Computed values

Ag2 S1 Se3 Sn1 Sr1 [P1, No. 1] by r2SCAN+rVV10 (remark: without LO-TO splitting) => top optical phonon 340 cm⁻¹
La6 O12 Sb4 Te3 [Fd-3m, No. 227] by r2SCAN meta-GGA (remark: without LO-TO splitting) => top optical phonon 639 cm⁻¹
F6 Pb1 Pt1 [R-3m, No. 166] by r2SCAN meta-GGA (remark: has imaginary modes; without LO-TO splitting) => top optical phonon 610 cm⁻¹
Au1 Ca1 Mg2 [Cmcm, No. 63] by r2SCAN meta-GGA (remark: without LO-TO splitting) => top optical phonon 251 cm⁻¹